compound; space group; system; theory; remark; result
HfSiO4; I41/amd; interstitial Mo, with the pure elements as reservoirs; HSE06; "a lower state may be missing; a hybrid suits this metal reservoir poorly; not checked against measurements"; "formation energy (EF = Eg/2) 5.75 eV; lowest-formation-energy charge state at midgap 2 e; formation energy (charge +5, Fermi level at VBM) -8.44 eV; formation energy (charge +3, Fermi level at VBM) -4.45 eV; formation energy (charge +2, Fermi level at VBM) -1.47 eV; formation energy (charge +1, Fermi level at VBM) 2.69 eV"
Cu2O; Pn-3m; P on Cu's site, with the pure elements as reservoirs; rev-vdW-DF2 with HSE06 band edges; not checked against measurements; "formation energy (EF = Eg/2) 0.75 eV; lowest-formation-energy charge state at midgap -1 e"
2H-MoSe2; -; Ta incorporated on the Mo sublattice, with the pure elements as reservoirs; rev-vdW-DF2 with HSE06 band edges; not checked against measurements; "formation energy (EF = Eg/2) -0.77 eV; lowest-formation-energy charge state at midgap -1 e"
monoclinic As2Te3; -; interstitial Mg atom, with the pure elements as reservoirs; HSE06; "a lower state may be missing; not checked against measurements"; "formation energy (EF = Eg/2) -0.95 eV; lowest-formation-energy charge state at midgap 2 e; formation energy (charge +2, Fermi level at VBM) -1.71 eV"
rhombohedral InSe; -; Br incorporated on the Se sublattice, on the 3a site with 3 In neighbours at a mean 2.65 Å, with the pure elements as reservoirs; r2SCAN+rVV10 with HSE06 band edges; not checked against measurements; "formation energy (EF = Eg/2) 0.39 eV; lowest-formation-energy charge state at midgap 1 e"
4H-SiC; P63mc; Hf on C's site, on the 2b site with 4 Si neighbours at a mean 1.88 Å, with the pure elements as reservoirs; rev-vdW-DF2 with HSE06 band edges; "not converged with the cell's size; not checked against measurements"; "formation energy (EF = Eg/2) 8.44 eV; lowest-formation-energy charge state at midgap 2 e"
t-O2Zr; -; Ge incorporated on the Zr sublattice, with the pure elements as reservoirs; HSE06; "a hybrid suits this metal reservoir poorly; not checked against measurements"; "formation energy (EF = Eg/2) 6.13 eV; lowest-formation-energy charge state at midgap 0.00 e; formation energy (charge 0, Fermi level at VBM) 6.13 eV; formation energy (charge -2, Fermi level at VBM) 15.01 eV"
Pb2ZrTiO6; R3m; La on Pb's site, on the 3a site with 9 O neighbours at a mean 2.77 Å, with the pure elements as reservoirs; rev-vdW-DF2 with HSE06 band edges; not checked against measurements; "formation energy (EF = Eg/2) -5.76 eV; lowest-formation-energy charge state at midgap 1 e"
GaAs (gallium arsenide); -; interstitial Al atom, with the pure elements as reservoirs; rev-vdW-DF2 with HSE06 band edges; "a lower state may be missing; the guest may have taken a host atom's site; not checked against measurements"; "formation energy (EF = Eg/2) 1.96 eV; lowest-formation-energy charge state at midgap 1 e"
B-Ta2O5; C2/c; Nb on Ta's site, with the pure elements as reservoirs; HSE06; "a hybrid suits this metal reservoir poorly; not checked against measurements"; "formation energy (EF = Eg/2) 0.71 eV; lowest-formation-energy charge state at midgap 0.00 e; formation energy (charge 0, Fermi level at VBM) 0.71 eV; formation energy (charge -1, Fermi level at VBM) 5.05 eV; formation energy (charge -2, Fermi level at VBM) 9.77 eV"
ferroelectric LiTaO3; R3c; Ge on Li's site, with the pure elements as reservoirs; rev-vdW-DF2 with HSE06 band edges; not checked against measurements; "formation energy (EF = Eg/2) 1.24 eV; lowest-formation-energy charge state at midgap 3 e"
sinoite (N2OSi2); -; interstitial Zn atom, with the pure elements as reservoirs; r2SCAN with HSE06 band edges; "a lower state may be missing; not checked against measurements"; "formation energy (EF = Eg/2) 3.42 eV; lowest-formation-energy charge state at midgap 1 e"
InSb (indium antimonide); -; Al incorporated on the In sublattice, with the pure elements as reservoirs; HSE06; "an unsure finite-size correction; not checked against measurements"; "formation energy (EF = Eg/2) -0.10 eV; lowest-formation-energy charge state at midgap 0.00 e; formation energy (charge 0, Fermi level at VBM) -0.10 eV"
AlAs (aluminum arsenide); -; La incorporated on the Al sublattice, with the pure elements as reservoirs; HSE06; "a hybrid suits this metal reservoir poorly; not checked against measurements"; "formation energy (EF = Eg/2) 0.32 eV; lowest-formation-energy charge state at midgap 0.00 e; formation energy (charge +1, Fermi level at VBM) -0.07 eV; formation energy (charge 0, Fermi level at VBM) 0.32 eV"
tausonite (O3SrTi); -; Ta incorporated on the Sr sublattice, with the pure elements as reservoirs; rev-vdW-DF2 with HSE06 band edges; not checked against measurements; "formation energy (EF = Eg/2) -0.34 eV; lowest-formation-energy charge state at midgap 3 e"
h-BN; -; Na incorporated on the B sublattice, with the pure elements as reservoirs; rev-vdW-DF2 with HSE06 band edges; "not converged with the cell's size; not checked against measurements"; "formation energy (EF = Eg/2) 7.43 eV; lowest-formation-energy charge state at midgap -1 e"
ordered inverse spinel O4SnZn2; P4122, #91; Hf incorporated on the Zn sublattice, on the 4a site with 6 O neighbours at a mean 2.13 Å, with the pure elements as reservoirs; rev-vdW-DF2 with HSE06 band edges; not checked against measurements; "formation energy (EF = Eg/2) -6.16 eV; lowest-formation-energy charge state at midgap 2 e"
GaSb (gallium antimonide); -; interstitial H atom, with the pure elements as reservoirs; HSE06; "an unsure finite-size correction; not checked against measurements"; "formation energy (EF = Eg/2) 1.47 eV; lowest-formation-energy charge state at midgap 1 e; formation energy (charge +1, Fermi level at VBM) 1.03 eV; formation energy (charge -1, Fermi level at VBM) 1.92 eV"
alpha-Bi2Te3; -; interstitial F atom, with the pure elements as reservoirs; HSE06; "a lower state may be missing; not checked against measurements"; "formation energy (EF = Eg/2) -1.91 eV; lowest-formation-energy charge state at midgap -1 e; formation energy (charge +1, Fermi level at VBM) -2.06 eV; formation energy (charge -1, Fermi level at VBM) -1.50 eV"
α-GeSe; -; H incorporated on the Se sublattice, with the pure elements as reservoirs; rev-vdW-DF2 with HSE06 band edges; not checked against measurements; "formation energy (EF = Eg/2) 2.08 eV; lowest-formation-energy charge state at midgap 1 e"
beta-MoSi2; P6222; interstitial Cr, with the pure elements as reservoirs; rev-vdW-DF2 with HSE06 band edges; "an unsure finite-size correction; a lower state may be missing; not checked against measurements"; "formation energy (EF = Eg/2) 5.97 eV; lowest-formation-energy charge state at midgap -1 e"
Ge; -; substitutional Cl impurity, with the pure elements as reservoirs; HSE06; "an unsure finite-size correction; not checked against measurements"; "formation energy (EF = Eg/2) 2.51 eV; lowest-formation-energy charge state at midgap 0.00 e; formation energy (charge +1, Fermi level at VBM) 2.22 eV; formation energy (charge 0, Fermi level at VBM) 2.51 eV"
zincblende Ge0.5Si0.5; -; Bi incorporated on the Ge sublattice, with the pure elements as reservoirs; r2SCAN with HSE06 band edges; not checked against measurements; "formation energy (EF = Eg/2) 1.54 eV; lowest-formation-energy charge state at midgap 1 e"
rhombohedral GeTe; -; interstitial Cl atom, with the pure elements as reservoirs; rev-vdW-DF2 with HSE06 band edges; "a lower state may be missing; the guest may have taken a host atom's site; not checked against measurements"; "formation energy (EF = Eg/2) 0.43 eV; lowest-formation-energy charge state at midgap -1 e"
ZnO (zinc oxide); -; Bi incorporated on the Zn sublattice, with the pure elements as reservoirs; HSE06; not checked against measurements; "formation energy (EF = Eg/2) 1.77 eV; lowest-formation-energy charge state at midgap 1 e; formation energy (charge +1, Fermi level at VBM) 0.50 eV"
alpha-Ga2O3; R-3c; F on O's site, with the pure elements as reservoirs; r2SCAN with HSE06 band edges; not checked against measurements; "formation energy (EF = Eg/2) -1.34 eV; lowest-formation-energy charge state at midgap 1 e"
ordered Hf0.5Zr0.5O2; P-1, #2; Au incorporated on the Zr sublattice, an ordered alloy, with the pure elements as reservoirs; r2SCAN with HSE06 band edges; not checked against measurements; "formation energy (EF = Eg/2) 11.56 eV; lowest-formation-energy charge state at midgap -1 e"
ferroelectric LiNbO3; R3c, #161; Y incorporated on the Li sublattice, with the pure elements as reservoirs; rev-vdW-DF2 with HSE06 band edges; not checked against measurements; "formation energy (EF = Eg/2) -4.47 eV; lowest-formation-energy charge state at midgap 2 e"
wurtzite GaN; P63mc; Nb on Ga's site, with the pure elements as reservoirs; r2SCAN with HSE06 band edges; not checked against measurements; "formation energy (EF = Eg/2) -0.41 eV; lowest-formation-energy charge state at midgap 2 e"
orthorhombic N5Ta3; -; B incorporated on the N sublattice, on the 4c site with 4 Ta neighbours at a mean 2.14 Å, with the pure elements as reservoirs; r2SCAN with HSE06 band edges; "a lower state may be missing; an unsure finite-size correction; not checked against measurements"; "formation energy (EF = Eg/2) 0.15 eV; lowest-formation-energy charge state at midgap 6 e"
ordered InAs0.25P0.75; P-43m, #215; Ge incorporated on the P sublattice, an ordered alloy, with the pure elements as reservoirs; HSE06; not checked against measurements; "formation energy (EF = Eg/2) 1.55 eV; lowest-formation-energy charge state at midgap -1 e; formation energy (charge -1, Fermi level at VBM) 2.12 eV"
c-AsB; -; interstitial Na atom, with the pure elements as reservoirs; rev-vdW-DF2 with HSE06 band edges; "a lower state may be missing; not checked against measurements"; "formation energy (EF = Eg/2) 4.14 eV; lowest-formation-energy charge state at midgap 1 e"